crystal & case & functional & remark & binding energy of occupied level 12 counted down from the HOMO, degenerate levels counted once [eV] & binding energy of occupied level 13 counted down from the HOMO, degenerate levels counted once [eV] & binding energy of occupied level 14 counted down from the HOMO, degenerate levels counted once [eV] \\
\hline
gaseous GeMe2F2 & name: difluorodimethylgermane & G0W0@ωB97X-D3(BJ)//ωB97X-D3(BJ) & not checked against measurements & 23.2 & 23.8 & 35.9 \\